{"formula": "copper(001) bonded to diamond-structured carbon(001)", "xc": "r2SCAN+rVV10 with HSE06 band edges", "electron barrier height [eV]": 4.41}